When a Zn monovacancy in ZnO (zinc oxide) (charge +1, spin 3/2, about C3v symmetry, nucleus: Zn with 4 O at 1.96 to 1.98 Å, 4.84 Å from the atom with the most spin, mean of 6 alike) is calculated with r2SCAN on HSE06 geometries (remark: the isotropic part lacks core polarization), the isotropic hyperfine coupling constant of ⁶⁷Zn is -1.36 MHz and the b(⁶⁷Zn) (hyperfine convention A∥ = a + 2b) is 0.11 MHz. We ran DD-PBE0 on HSE06 geometries on Al on Ga's site next to N on O's site in InGaZnO4 in P2/m (Ga and Zn ordered in rows, charge +2, spin 1/2, on the O site with 2 Ga and 2 Zn at a mean 1.99 Å, about Cs symmetry, nucleus: Zn with 3 O at 1.97 to 1.98 Å and 1 N at 2.12 Å, 2.12 Å from the atom with the most spin, mean of 2 alike) (remark: the isotropic part lacks core polarization) and found that its isotropic hyperfine coupling constant of ⁶⁷Zn is 18.9 MHz and its b(⁶⁷Zn) (hyperfine convention A∥ = a + 2b) is 4.65 MHz.